Compound  Space group  Method  Result
Mg5Ni6Al  Immm, No. 71  DFT-r2SCAN  bulk resistivity times mean free path along the axis where the product is largest 13.6 ×10⁻¹⁶ Ω m²; current spin polarization 50 %
Sc2PdSi  Amm2  DFT-r2SCAN  bulk resistivity times mean free path along the axis where the product is largest 52.0 ×10⁻¹⁶ Ω m²
Zr2InN  Cmcm  DFT-r2SCAN  bulk resistivity times mean free path along the axis where the product is largest 26.4 ×10⁻¹⁶ Ω m²
VMnRu2  P4/mmm, No. 123  DFT-r2SCAN  bulk resistivity times mean free path along the axis where the product is largest 19.6 ×10⁻¹⁶ Ω m²
Sr8PdBi5  I-4, No. 82  r2SCAN+rVV10  bulk resistivity times mean free path along the axis where the product is largest 75.4 ×10⁻¹⁶ Ω m²
Pd5Cu5Ag2  P-1, No. 2  DFT-r2SCAN  bulk resistivity times mean free path along the axis where the product is largest 13.2 ×10⁻¹⁶ Ω m²
RhZn2Al6  P-62m  DFT-r2SCAN  bulk resistivity times mean free path along the axis where the product is largest 17.5 ×10⁻¹⁶ Ω m²
Ba2AgGe  P21/m  DFT-r2SCAN  bulk resistivity times mean free path along the axis where the product is largest 62.7 ×10⁻¹⁶ Ω m²